Calculated properties

Task: estimate the PBE0-D3(BJ) result for the gas-phase reaction As(hmds)3 → As(hmds)2 + hmds (hmds: bis(trimethylsilyl)amido) (remark: not checked against measurements).
Answer: bond dissociation enthalpy at 298 K 233.8 kJ mol⁻¹ and reaction entropy at 298 K and 1 bar 291 J/(mol K)

Q: What does ωB97M(2)//PBE0-D3(BJ) give for the gas-phase reaction Sn(SiH3)Cl3 → Sn(SiH3)Cl2 + Cl?
A: The bond dissociation enthalpy at 298 K is 365.7 kJ mol⁻¹.

Task: estimate the ωB97M(2)//PBE0-D3(BJ) result for the gas-phase reaction InH3(py) → InH3 + pyridine (py: pyridine) (remark: this method missed its lab check).
Answer: bond dissociation enthalpy at 298 K 84.3 kJ mol⁻¹

Task: estimate the CCSD(T)//PBE0-D3(BJ) result for the gas-phase reaction Ru(CO)4(NMe3) → Ru(CO)4 + NMe3.
Answer: bond dissociation enthalpy at 298 K 111.3 kJ mol⁻¹

Task: estimate the PBE0-D3(BJ) result for the gas-phase reaction Ti(SiH3)Cl3 → Ti(SiH3)Cl2 + Cl.
Answer: bond dissociation enthalpy at 298 K 412.4 kJ mol⁻¹ and reaction entropy at 298 K and 1 bar 159 J/(mol K)

Task: estimate the ωB97M-V//PBE0-D3(BJ) result for the gas-phase reaction AlCl2(acac) → AlCl(acac) + Cl (acac: acetylacetonato) (remark: not checked against measurements).
Answer: bond dissociation enthalpy at 298 K 538.7 kJ mol⁻¹, free energy change ΔG for the reaction at 298 K, 1 bar 496 kJ mol⁻¹, free energy change ΔG for the reaction at 500 K, 1 bar 466 kJ mol⁻¹ and free energy change ΔG for the reaction at 700 K, 1 bar 436 kJ mol⁻¹

Task: estimate the ωB97M-V//PBE0-D3(BJ) result for the gas-phase reaction As(SiMe3)3 → As(SiMe3)2 + SiMe3.
Answer: bond dissociation enthalpy at 298 K 308.1 kJ mol⁻¹, free energy change ΔG for the reaction at 298 K, 1 bar 245 kJ mol⁻¹, free energy change ΔG for the reaction at 500 K, 1 bar 202 kJ mol⁻¹ and free energy change ΔG for the reaction at 700 K, 1 bar 160 kJ mol⁻¹

Q: What does ωB97M(2)//PBE0-D3(BJ) give for the gas-phase reaction ZnHI → ZnH + I?
A: The bond dissociation enthalpy at 298 K is 337.4 kJ mol⁻¹.

Task: estimate the ωB97M-V//PBE0-D3(BJ) result for the gas-phase reaction V(NtBu)(OMe)3 → V(NtBu)(OMe)2 + OMe (remark: not checked against measurements; unsure, as CCSD(T) disagrees).
Answer: bond dissociation enthalpy at 298 K 325.0 kJ mol⁻¹, free energy change ΔG for the reaction at 298 K, 1 bar 273 kJ mol⁻¹, free energy change ΔG for the reaction at 500 K, 1 bar 236 kJ mol⁻¹ and free energy change ΔG for the reaction at 700 K, 1 bar 199 kJ mol⁻¹

Task: estimate the CCSD(T)//PBE0-D3(BJ) result for the gas-phase reaction ReI5 → ReI4 + I (remark: a ground state's spin is unsure).
Answer: bond dissociation enthalpy at 298 K 133.1 kJ mol⁻¹

Q: What does CCSD(T)//PBE0-D3(BJ) give for the gas-phase reaction SiF3(NSi2H6) → SiF3 + NSi2H6 (NSi2H6: disilylamido) (remark: not checked against measurements)?
A: The bond dissociation enthalpy at 298 K is 525.5 kJ mol⁻¹.

Q: What does ωB97M(2)//PBE0-D3(BJ) give for the gas-phase reaction In(thd) → In + thd (thd: 2,2,6,6-tetramethyl-3,5-heptanedionato) (remark: not checked against measurements; spin-orbit coupling is treated only roughly)?
A: The bond dissociation enthalpy at 298 K is 389.2 kJ mol⁻¹.

Q: What does CCSD(T)//PBE0-D3(BJ) give for the gas-phase reaction ZrI → Zr + I (remark: not checked against measurements; spin-orbit coupling is treated only roughly; a ground state's spin is unsure)?
A: The bond dissociation enthalpy at 298 K is 299.3 kJ mol⁻¹.

Task: estimate the CCSD(T)//PBE0-D3(BJ) result for the gas-phase reaction SnH2 → SnH + H (remark: spin-orbit coupling is treated only roughly).
Answer: bond dissociation enthalpy at 298 K 252.9 kJ mol⁻¹

Q: What does CCSD(T)//PBE0-D3(BJ) give for the gas-phase reaction IrCl(PF3)2 → Ir(PF3)2 + Cl (remark: not checked against measurements)?
A: The bond dissociation enthalpy at 298 K is 430.8 kJ mol⁻¹.

Q: What does ωB97M-V//PBE0-D3(BJ) give for the gas-phase reaction ReO3Cl → ReO3 + Cl?
A: The bond dissociation enthalpy at 298 K is 393.7 kJ mol⁻¹, the free energy change ΔG for the reaction at 298 K, 1 bar is 351 kJ mol⁻¹, the free energy change ΔG for the reaction at 500 K, 1 bar is 322 kJ mol⁻¹ and the free energy change ΔG for the reaction at 700 K, 1 bar is 294 kJ mol⁻¹.

Q: What does ωB97M(2)//PBE0-D3(BJ) give for the gas-phase reaction MgCl(NiPr2) → MgCl + NiPr2 (remark: not checked against measurements)?
A: The bond dissociation enthalpy at 298 K is 292.1 kJ mol⁻¹.

Task: estimate the ωB97M(2)//PBE0-D3(BJ) result for the gas-phase reaction SEt → S + Et (remark: not checked against measurements).
Answer: bond dissociation enthalpy at 298 K 302.2 kJ mol⁻¹

Q: What does r2SCAN-D4//PBE0-D3(BJ) give for the gas-phase reaction SiCl2(py) → SiCl2 + pyridine (py: pyridine) (remark: not checked against measurements)?
A: The bond dissociation enthalpy at 298 K is 105.8 kJ mol⁻¹.

Q: What does ωB97M(2)//PBE0-D3(BJ) give for the gas-phase reaction NbF4(OtBu) → NbF4 + OtBu (remark: not checked against measurements)?
A: The bond dissociation enthalpy at 298 K is 406.6 kJ mol⁻¹.

Q: What does PBE0-D3(BJ) give for the gas-phase reaction AuMe(OH2) → AuMe + H2O (remark: this method missed its lab check)?
A: The bond dissociation enthalpy at 298 K is 65.8 kJ mol⁻¹ and the reaction entropy at 298 K and 1 bar is 115 J/(mol K).

Q: What does r2SCAN-D4//PBE0-D3(BJ) give for the gas-phase reaction TiMe(OMe)3 → Ti(OMe)3 + Me?
A: The bond dissociation enthalpy at 298 K is 240.7 kJ mol⁻¹.

Q: What does r2SCAN-D4//PBE0-D3(BJ) give for the gas-phase reaction Li(guan) → Li + guan (guan: N,N'-diisopropyl-2-dimethylamidoguanidinato) (remark: not checked against measurements)?
A: The bond dissociation enthalpy at 298 K is 339.6 kJ mol⁻¹.

Task: estimate the ωB97M-V//PBE0-D3(BJ) result for the gas-phase reaction GeMe2F2 → GeMeF2 + Me.
Answer: bond dissociation enthalpy at 298 K 342.2 kJ mol⁻¹, free energy change ΔG for the reaction at 298 K, 1 bar 292 kJ mol⁻¹, free energy change ΔG for the reaction at 500 K, 1 bar 258 kJ mol⁻¹ and free energy change ΔG for the reaction at 700 K, 1 bar 224 kJ mol⁻¹

Task: estimate the PBE0-D3(BJ) result for the gas-phase reaction HfCl4(OH2) → HfCl4 + H2O (remark: not checked against measurements).
Answer: bond dissociation enthalpy at 298 K 58.6 kJ mol⁻¹ and reaction entropy at 298 K and 1 bar 121 J/(mol K)

Q: What does CCSD(T)//PBE0-D3(BJ) give for the gas-phase reaction AlCl2(OSiH3) → AlCl(OSiH3) + Cl (remark: not checked against measurements)?
A: The bond dissociation enthalpy at 298 K is 485.4 kJ mol⁻¹.

Task: estimate the ωB97M-V//PBE0-D3(BJ) result for the gas-phase reaction Ru(CO)4(PMe3) → Ru(CO)4 + PMe3 (remark: this method missed its lab check).
Answer: bond dissociation enthalpy at 298 K 184.4 kJ mol⁻¹, free energy change ΔG for the reaction at 298 K, 1 bar 130 kJ mol⁻¹, free energy change ΔG for the reaction at 500 K, 1 bar 90 kJ mol⁻¹ and free energy change ΔG for the reaction at 700 K, 1 bar 51 kJ mol⁻¹

Task: estimate the r2SCAN-D4//PBE0-D3(BJ) result for the gas-phase reaction Se(NCO)2 → Se(NCO) + NCO (remark: not checked against measurements).
Answer: bond dissociation enthalpy at 298 K 240.2 kJ mol⁻¹

Q: What does CCSD(T)//PBE0-D3(BJ) give for the gas-phase reaction Cu(hfac)(N2) → Cu(hfac) + N2 (hfac: hexafluoroacetylacetonato)?
A: The bond dissociation enthalpy at 298 K is 80.0 kJ mol⁻¹.

Task: estimate the r2SCAN-D4//PBE0-D3(BJ) result for the gas-phase reaction SnCl4(NCMe) → SnCl4 + MeCN (NCMe: acetonitrile) (remark: not checked against measurements).
Answer: bond dissociation enthalpy at 298 K 26.6 kJ mol⁻¹

Q: What does ωB97M(2)//PBE0-D3(BJ) give for the gas-phase reaction Sc(mmp)3 → Sc(mmp)2 + mmp (mmp: 1-methoxy-2-methyl-2-propoxo) (remark: not checked against measurements)?
A: The bond dissociation enthalpy at 298 K is 556.4 kJ mol⁻¹.

Task: estimate the CCSD(T)//PBE0-D3(BJ) result for the gas-phase reaction ScCl2Br → ScCl2 + Br (remark: not checked against measurements).
Answer: bond dissociation enthalpy at 298 K 436.7 kJ mol⁻¹